DFT results

Within r²SCAN, lead orthogermanate (P2<sub>1</sub>/c) is found to have a density ρ of 8.089 g cm⁻³, an average nearest-neighbour interatomic distance of 1.923 Å, a unit cell dimension a of 5.936 Å, a b of 7.495 Å, a lattice constant c of 11.58 Å and a cell angle beta (conventional cell) of 118.6 deg.
NiCuH6 (R-3) was studied in r²SCAN, where its density ρ equals 3.858 g cm⁻³, its average nearest-neighbour interatomic distance equals 1.545 Å, its unit cell dimension a equals 4.244 Å, its lattice constant c equals 10.62 Å and its average nearest-neighbor distance at the 2-coordinate H site equals 1.578 Å.
CdScRhPt (F-43m) was studied in r²SCAN, where its density ρ equals 11.33 g cm⁻³, its average nearest-neighbour interatomic distance equals 2.788 Å, its unit cell dimension a equals 6.439 Å and its average nearest-neighbor distance at the 8-coordinate Cd site equals 2.788 Å.
Within r²SCAN, BaFeSbO<sub>6</sub> (P312) (collinear AFM, moments changing sign from one (10-11) plane to the next) is found to have a density ρ of 5.180 g cm⁻³ and an average nearest-neighbour interatomic distance of 1.969 Å.
Y5TiZn6 (Immm) was studied in r²SCAN, where its density ρ equals 5.786 g cm⁻³, its average nearest-neighbour interatomic distance equals 2.881 Å, its unit cell dimension a equals 4.938 Å, its b equals 6.921 Å, its lattice constant c equals 14.86 Å and its average nearest-neighbor distance at the 8-coordinate Ti site equals 2.802 Å.
TaHf<sub>2</sub>Cr<sub>4</sub>Mo (Pmmm) was studied in r²SCAN, where its density ρ equals 11.56 g cm⁻³, its average nearest-neighbour interatomic distance equals 2.625 Å, its unit cell dimension a equals 4.227 Å, its b equals 4.526 Å, its lattice constant c equals 6.320 Å and its average nearest-neighbor distance at the 8-coordinate Hf site equals 2.699 Å.
Sr2HfZrP4 (Cmmm) (P2/m order with 62% unlike pairs) was studied in r²SCAN, where its density ρ equals 5.283 g cm⁻³ and its average nearest-neighbour interatomic distance equals 2.779 Å.
Within r2SCAN+rVV10, TiSnS<sub>2</sub>Te<sub>2</sub> (P-3m1) is found to have a density ρ of 5.249 g cm⁻³, an average nearest-neighbour interatomic distance of 2.697 Å, a unit cell dimension a of 3.764 Å, a lattice constant c of 12.53 Å and an average nearest-neighbor distance at the 6-coordinate Ti site of 2.514 Å.
La<sub>2</sub>Pt<sub>4</sub>InPb<sub>3</sub> (P-4m2) was studied in r²SCAN, where its density ρ equals 12.36 g cm⁻³, its average nearest-neighbour interatomic distance equals 2.848 Å, its unit cell dimension a equals 4.732 Å, its lattice constant c equals 10.77 Å and its mean radius of the first coordination shell around the lead site equals 2.722 Å.
Within r²SCAN, NiGaSi<sub>2</sub>O<sub>6</sub> (R3) (R3-type order, 50% pairs of dissimilar atoms) is found to have a density ρ of 4.574 g cm⁻³, an average nearest-neighbour interatomic distance of 1.786 Å, a unit cell dimension a of 4.760 Å and a lattice constant c of 31.15 Å.
Within r2SCAN+rVV10, silicon monotelluride (P6<sub>3</sub>mc) is found to have a density ρ of 4.163 g cm⁻³, an average nearest-neighbour interatomic distance of 2.669 Å, a unit cell dimension a of 4.926 Å, a lattice constant c of 5.908 Å and a minimum distance from Si to any other atom of 2.669 Å.
Within r²SCAN, Y<sub>2</sub>Ni<sub>3</sub>SnGe<sub>4</sub> (P-4m2) is found to have a density ρ of 7.350 g cm⁻³, an average nearest-neighbour interatomic distance of 2.534 Å, a unit cell dimension a of 4.062 Å, a lattice constant c of 10.45 Å and an average nearest-neighbor distance at the 8-coordinate Sn site of 2.763 Å.